{"formula": "gaseous RhCp(CO)(SMe2)⁻", "case": "doublet, anion of: carbonyl(cyclopentadienyl)(dimethyl sulfide)rhodium", "xc": "ωB97X-D3(BJ)", "Hirshfeld charge on the Rh atom [e]": 0.06, "Hirshfeld charge on the cyclopentadienyl ligand [e]": -0.66, "Hirshfeld charge on the carbonyl ligand [e]": -0.40, "Hirshfeld charge on the dimethyl sulfide ligand [e]": 0.01, "Hirshfeld spin population on the Rh atom": 0.69, "Hirshfeld spin population on the cyclopentadienyl ligand": 0.15}
{"formula": "gaseous RhCp(CO)(CNMe)⁻", "case": "doublet, anion of: carbonyl(cyclopentadienyl)(methyl isocyanide)rhodium", "xc": "ωB97X-D3(BJ)", "Hirshfeld charge on the Rh atom [e]": 0.19, "Hirshfeld charge on the cyclopentadienyl ligand [e]": -0.51, "Hirshfeld charge on the carbonyl ligand [e]": -0.27, "Hirshfeld charge on the methyl isocyanide ligand [e]": -0.41, "Hirshfeld spin population on the Rh atom": 0.30, "Hirshfeld spin population on the cyclopentadienyl ligand": 0.12}
{"formula": "gaseous RhCl2(OH)⁺", "case": "doublet, cation of: dichloro(hydroxo)rhodium", "xc": "ωB97X-D3(BJ)", "Hirshfeld charge on the Rh atom [e]": 0.78, "Hirshfeld charge on each Cl atom [e]": 0.07, "Hirshfeld charge on the hydroxo ligand [e]": 0.07, "Hirshfeld spin population on the Rh atom": 0.58, "Hirshfeld spin population on each Cl atom": 0.15, "Hirshfeld spin population on the hydroxo ligand": 0.11}
{"formula": "gaseous Rh(hfac)", "case": "name: (hexafluoroacetylacetonato)rhodium", "xc": "ωB97X-D3(BJ)", "remark": "a ground state's spin is unsure", "Hirshfeld charge on the Rh atom [e]": 0.43, "Hirshfeld charge on the hexafluoroacetylacetonato ligand [e]": -0.43, "Hirshfeld spin population on the Rh atom": 1.87, "Hirshfeld spin population on the hexafluoroacetylacetonato ligand": 0.13}
{"formula": "gaseous Rh(C5Me5)⁻", "case": "quartet, anion of: (pentamethylcyclopentadienyl)rhodium", "xc": "ωB97X-D3(BJ)", "Hirshfeld charge on the Rh atom [e]": -0.33, "Hirshfeld charge on the pentamethylcyclopentadienyl ligand [e]": -0.67, "Hirshfeld spin population on the Rh atom": 2.51, "Hirshfeld spin population on the pentamethylcyclopentadienyl ligand": 0.50}
{"formula": "gaseous Rh(PF3)⁺", "case": "triplet, cation of: (trifluorophosphine)rhodium", "xc": "ωB97X-D3(BJ)", "Hirshfeld charge on the Rh atom [e]": 0.68, "Hirshfeld charge on the trifluorophosphine ligand [e]": 0.32, "Hirshfeld spin population on the Rh atom": 1.91, "Hirshfeld spin population on the trifluorophosphine ligand": 0.09}
{"formula": "gaseous RhH3", "case": "name: rhodium trihydride", "xc": "ωB97X-D3(BJ)", "Hirshfeld charge on the Rh atom [e]": 0.22, "Hirshfeld charge on each H atom [e]": -0.07}
{"formula": "gaseous Rh(C5Me5)(C2H4)⁺", "case": "doublet, cation of: (ethylene)(pentamethylcyclopentadienyl)rhodium", "xc": "ωB97X-D3(BJ)", "Hirshfeld charge on the Rh atom [e]": 0.43, "Hirshfeld charge on the pentamethylcyclopentadienyl ligand [e]": 0.49, "Hirshfeld charge on the ethylene ligand [e]": 0.08, "Hirshfeld spin population on the Rh atom": 0.54, "Hirshfeld spin population on the pentamethylcyclopentadienyl ligand": 0.32, "Hirshfeld spin population on the ethylene ligand": 0.14}
{"formula": "gaseous Rh(PH3)⁺", "case": "triplet, cation of: (phosphine)rhodium", "xc": "ωB97X-D3(BJ)", "Hirshfeld charge on the Rh atom [e]": 0.61, "Hirshfeld charge on the phosphine ligand [e]": 0.39, "Hirshfeld spin population on the Rh atom": 1.92, "Hirshfeld spin population on the phosphine ligand": 0.08}
{"formula": "gaseous Rh(SiH3)(CO)2", "case": "name: dicarbonyl(silyl)rhodium", "xc": "ωB97X-D3(BJ)", "Hirshfeld charge on the Rh atom [e]": 0.10, "Hirshfeld charge on the silyl ligand [e]": -0.09, "Hirshfeld charge on each carbonyl ligand [e]": 0.00}
{"formula": "gaseous Rh(hfac)(C2H4)2⁻", "case": "doublet, anion of: bis(ethylene)(hexafluoroacetylacetonato)rhodium", "xc": "ωB97X-D3(BJ)", "Hirshfeld charge on the Rh atom [e]": 0.43, "Hirshfeld charge on the hexafluoroacetylacetonato ligand [e]": -1.08, "Hirshfeld charge on each ethylene ligand [e]": -0.17, "Hirshfeld spin population on the Rh atom": 0.01, "Hirshfeld spin population on the hexafluoroacetylacetonato ligand": 0.98, "Hirshfeld spin population on each ethylene ligand": 0.00}
{"formula": "gaseous Rh(MeCp)2", "case": "name: bis(methylcyclopentadienyl)rhodium", "xc": "ωB97X-D3(BJ)", "Hirshfeld charge on the Rh atom [e]": 0.31, "Hirshfeld charge on each methylcyclopentadienyl ligand [e]": -0.15, "Hirshfeld spin population on the Rh atom": 0.63, "Hirshfeld spin population on each methylcyclopentadienyl ligand": 0.18}
{"formula": "gaseous Rh(NH2)3⁺", "case": "doublet, cation of: triamidorhodium", "xc": "ωB97X-D3(BJ)", "Hirshfeld charge on the Rh atom [e]": 0.82, "Hirshfeld charge on each amido ligand [e]": 0.06, "Hirshfeld spin population on the Rh atom": 0.95, "Hirshfeld spin population on each amido ligand": 0.02}
{"formula": "gaseous Rh(allyl)⁻", "case": "doublet, anion of: (allyl)rhodium", "xc": "ωB97X-D3(BJ)", "remark": "more diffuse functions might bind the anion more", "Hirshfeld charge on the Rh atom [e]": -0.50, "Hirshfeld charge on the allyl ligand [e]": -0.49, "Hirshfeld spin population on the Rh atom": 0.91, "Hirshfeld spin population on the allyl ligand": 0.08}
{"formula": "gaseous RhMe(CO)4⁺", "case": "doublet, cation of: tetracarbonyl(methyl)rhodium", "xc": "ωB97X-D3(BJ)", "Hirshfeld charge on the Rh atom [e]": 0.38, "Hirshfeld charge on the methyl ligand [e]": -0.04, "least positive Hirshfeld charge on one carbonyl ligand [e]": 0.15, "most positive Hirshfeld charge on one carbonyl ligand [e]": 0.17, "Hirshfeld spin population on the Rh atom": 0.75, "Hirshfeld spin population on the methyl ligand": 0.03}
{"formula": "gaseous Rh(acac)3⁺", "case": "doublet, cation of: tris(acetylacetonato)rhodium", "xc": "ωB97X-D3(BJ)", "Hirshfeld charge on the Rh atom [e]": 0.59, "least positive Hirshfeld charge on one acetylacetonato ligand [e]": -0.04, "most positive Hirshfeld charge on one acetylacetonato ligand [e]": 0.49, "Hirshfeld spin population on the Rh atom": 0.08, "lowest Hirshfeld spin population on one acetylacetonato ligand": 0.00, "highest Hirshfeld spin population on one acetylacetonato ligand": 0.88}
{"formula": "gaseous RhH(CO)2⁺", "case": "doublet, cation of: dicarbonylhydridorhodium", "xc": "ωB97X-D3(BJ)", "Hirshfeld charge on the Rh atom [e]": 0.58, "Hirshfeld charge on the H atom [e]": 0.03, "Hirshfeld charge on each carbonyl ligand [e]": 0.20, "Hirshfeld spin population on the Rh atom": 0.97, "Hirshfeld spin population on the H atom": 0.00, "Hirshfeld spin population on each carbonyl ligand": 0.01}
{"formula": "gaseous Rh(SiH3)(CO)4⁻", "case": "doublet, anion of: tetracarbonyl(silyl)rhodium", "xc": "ωB97X-D3(BJ)", "Hirshfeld charge on the Rh atom [e]": 0.11, "Hirshfeld charge on the silyl ligand [e]": -0.29, "least positive Hirshfeld charge on one carbonyl ligand [e]": -0.30, "most positive Hirshfeld charge on one carbonyl ligand [e]": -0.18, "Hirshfeld spin population on the Rh atom": 0.21, "Hirshfeld spin population on the silyl ligand": 0.10}
{"formula": "gaseous Rh(EtCp)(C2H4)2⁺", "case": "doublet, cation of: (ethylcyclopentadienyl)bis(ethylene)rhodium", "xc": "ωB97X-D3(BJ)", "Hirshfeld charge on the Rh atom [e]": 0.42, "Hirshfeld charge on the ethylcyclopentadienyl ligand [e]": 0.32, "least positive Hirshfeld charge on one ethylene ligand [e]": 0.12, "most positive Hirshfeld charge on one ethylene ligand [e]": 0.14, "Hirshfeld spin population on the Rh atom": 0.51, "Hirshfeld spin population on the ethylcyclopentadienyl ligand": 0.31}
{"formula": "gaseous RhCp(OH2)⁻", "case": "quartet, in loosely held pieces, anion of: aqua(cyclopentadienyl)rhodium", "xc": "ωB97X-D3(BJ)", "Hirshfeld charge on the Rh atom [e]": -0.29, "Hirshfeld spin population on the Rh atom": 2.52}
{"formula": "gaseous RhI(CO)3⁻", "case": "doublet, anion of: tricarbonyliodorhodium", "xc": "ωB97X-D3(BJ)", "Hirshfeld charge on the Rh atom [e]": 0.06, "Hirshfeld charge on the I atom [e]": -0.49, "least positive Hirshfeld charge on one carbonyl ligand [e]": -0.21, "most positive Hirshfeld charge on one carbonyl ligand [e]": -0.18, "Hirshfeld spin population on the Rh atom": 0.44, "Hirshfeld spin population on the I atom": 0.10}
{"formula": "gaseous Rh(hfac)⁻", "case": "doublet, anion of: (hexafluoroacetylacetonato)rhodium", "xc": "ωB97X-D3(BJ)", "Hirshfeld charge on the Rh atom [e]": 0.11, "Hirshfeld charge on the hexafluoroacetylacetonato ligand [e]": -1.11, "Hirshfeld spin population on the Rh atom": 1.55, "Hirshfeld spin population on the hexafluoroacetylacetonato ligand": -0.55}
{"formula": "gaseous RhCp(C2H4)(CO)⁺", "case": "doublet, cation of: carbonyl(cyclopentadienyl)(ethylene)rhodium", "xc": "ωB97X-D3(BJ)", "Hirshfeld charge on the Rh atom [e]": 0.41, "Hirshfeld charge on the cyclopentadienyl ligand [e]": 0.31, "Hirshfeld charge on the ethylene ligand [e]": 0.17, "Hirshfeld charge on the carbonyl ligand [e]": 0.11, "Hirshfeld spin population on the Rh atom": 0.58, "Hirshfeld spin population on the cyclopentadienyl ligand": 0.29}
{"formula": "gaseous RhH(OAc)2⁻", "case": "doublet, anion of: bis(acetato)hydridorhodium", "xc": "ωB97X-D3(BJ)", "Hirshfeld charge on the Rh atom [e]": 0.27, "Hirshfeld charge on the lone H on the central Rh [e]": -0.14, "least positive Hirshfeld charge on one acetato ligand [e]": -0.58, "most positive Hirshfeld charge on one acetato ligand [e]": -0.55, "Hirshfeld spin population on the Rh atom": 0.94, "Hirshfeld spin population on the lone H on the central Rh": 0.00}
{"formula": "gaseous Rh(SiH3)(CO)⁻", "case": "doublet, anion of: carbonyl(silyl)rhodium", "xc": "ωB97X-D3(BJ)", "Hirshfeld charge on the Rh atom [e]": -0.14, "Hirshfeld charge on the silyl ligand [e]": -0.55, "Hirshfeld charge on the carbonyl ligand [e]": -0.32, "Hirshfeld spin population on the Rh atom": 1.05, "Hirshfeld spin population on the silyl ligand": 0.01, "Hirshfeld spin population on the carbonyl ligand": -0.06}
{"formula": "gaseous Rh(dmae)⁺", "case": "doublet, cation of: (2-dimethylaminoethoxo)rhodium", "xc": "ωB97X-D3(BJ)", "Hirshfeld charge on the Rh atom [e]": 0.60, "Hirshfeld charge on the 2-dimethylaminoethoxo ligand [e]": 0.41, "Hirshfeld spin population on the Rh atom": 0.79, "Hirshfeld spin population on the 2-dimethylaminoethoxo ligand": 0.21}
{"formula": "gaseous RhHF2⁻", "case": "doublet, anion of: difluorohydridorhodium", "xc": "ωB97X-D3(BJ)", "Hirshfeld charge on the Rh atom [e]": 0.06, "Hirshfeld charge on the H atom [e]": -0.12, "Hirshfeld charge on each F atom [e]": -0.47, "Hirshfeld spin population on the Rh atom": 0.91, "Hirshfeld spin population on the H atom": -0.02, "Hirshfeld spin population on each F atom": 0.05}
{"formula": "gaseous Rh(MeCp)(C2H4)⁺", "case": "doublet, cation of: (ethylene)(methylcyclopentadienyl)rhodium", "xc": "ωB97X-D3(BJ)", "Hirshfeld charge on the Rh atom [e]": 0.48, "Hirshfeld charge on the methylcyclopentadienyl ligand [e]": 0.38, "Hirshfeld charge on the ethylene ligand [e]": 0.14, "Hirshfeld spin population on the Rh atom": 0.63, "Hirshfeld spin population on the methylcyclopentadienyl ligand": 0.25, "Hirshfeld spin population on the ethylene ligand": 0.11}
{"formula": "gaseous Rh(PMe3)⁻", "case": "singlet, anion of: (trimethylphosphine)rhodium", "xc": "ωB97X-D3(BJ)", "remark": "more diffuse functions might bind the anion more; the ion is at best metastable", "Hirshfeld charge on the Rh atom [e]": -0.67, "Hirshfeld charge on the trimethylphosphine ligand [e]": -0.33}
{"formula": "gaseous Rh(CO)4", "case": "name: tetracarbonylrhodium", "xc": "ωB97X-D3(BJ)", "Hirshfeld charge on the Rh atom [e]": 0.17, "Hirshfeld charge on each carbonyl ligand [e]": -0.04, "Hirshfeld spin population on the Rh atom": 0.42, "Hirshfeld spin population on each carbonyl ligand": 0.15}
{"formula": "gaseous Rh(C2H4)(CO)", "case": "name: carbonyl(ethylene)rhodium", "xc": "ωB97X-D3(BJ)", "Hirshfeld charge on the Rh atom [e]": 0.26, "Hirshfeld charge on the ethylene ligand [e]": -0.13, "Hirshfeld charge on the carbonyl ligand [e]": -0.12, "Hirshfeld spin population on the Rh atom": 1.00, "Hirshfeld spin population on the ethylene ligand": 0.00, "Hirshfeld spin population on the carbonyl ligand": 0.00}
{"formula": "gaseous RhCp2⁺", "case": "singlet, cation of: bis(cyclopentadienyl)rhodium", "xc": "ωB97X-D3(BJ)", "Hirshfeld charge on the Rh atom [e]": 0.46, "Hirshfeld charge on each cyclopentadienyl ligand [e]": 0.27}